Simulation summary

Q: What does evGW0@r2SCAN give for pseudocubic Si3P4 (P-43m)?
A: The calculated E_gap is 1.08 eV.